Simulation summary

[HSE06 on r²SCAN geometries] amorphous InGaZnO4 of low density (4.75 g/cm³), Ga atom (bonded to 4 O; 3.33 Å from the defect) at an O vacancy (charge 0; the missing O was bonded to 1 In, 1 Ga and 1 Zn; nearest metals Ga at 1.5 Å, In at 1.9 Å, Zn at 2.2 Å, Ga at 3.3 Å and Ga at 3.4 Å) (remark: such values missed their lab check; a learned potential made the glass): ⁷¹Ga quadrupole coupling constant (C_Q) = 15.3 MHz